According to transition-state theory on HSE06-D3(BJ)//r²SCAN+rVV10, the reaction PH3(g) → PH2* + H* (dissociative adsorption; PH2 goes to the Si atom and H to the Sb atom) at the two atoms of one dimer (bare Si and bare Sb) on clean Si(001)-2×1 (2.36 nm² cell) (remark: r2SCAN+rVV10 missed its lab check on barriers; its electronic state is in doubt) has a log10 of the reaction rate per free site in s⁻¹ from the gas at 1 Torr and 400 °C of 0.8, a log10 of the reaction rate per free site in s⁻¹ from the gas at 1 Torr and 600 °C of 1.3, a log10 of the reaction rate per free site in s⁻¹ from the gas at 1 Torr and 800 °C of 1.6 and a log10 of the reaction rate per free site in s⁻¹ from the gas at 1 Torr and 1000 °C of 1.8. According to r²SCAN+rVV10//rev-vdW-DF2, direct dissociation of CN* to adsorbed C and adsorbed N over Rh(111) (remark: the same calculation in rev-vdW-DF2 missed its lab check; the slab's lower magnetic state isn't used) has a barrier height from the adsorbed reactant to the transition state of 1.47 eV.